DFT results

a free-standing (101) slab of polar orthorhombic (Pca21) Hf0.5Zr0.5O2 with 6 cation layers (polarization along the c axis, alternating Hf/Zr layers, OH⁻ added to the positive side and H⁺ to the negative side, 1 of each per 37 Å² surface cell) was studied in r2SCAN on r2SCAN+rVV10 geometries (remark: not checked against measurements; sensitive to the arrangement of H), where its electron potential energy in vacuum outside the positive polar surface minus that outside the negative one equals 0.04 eV.

the reaction NH2NH* → NH2* + NH* on Rh(111) was studied in optB88-vdW//rev-vdW-DF2 (remark: the same calculation in rev-vdW-DF2 missed its lab check), where its activation energy from the adsorbed reactant equals 0.67 eV.